DFT results

Task: estimate the HISS result for a near-interface O interstitial at HfO2 on GaN(0001) (at 3.5 Å from interface 1 into amorphous HfO2 (GaN (0001), Ga face, against HfO2), q = 0: bonded to 3 Hf + 1 O, q = -2: bonded to 4 Hf) (remark: one site in one model; a metastable level in HSE06; includes a wider rearrangement of the stack; not converged with the cell's size; the same calculation in HSE06 missed its lab check).
Answer: 0/-1 trap level above the GaN valence band edge 1.63 eV and -1/-2 trap level above the GaN valence band edge 0.15 eV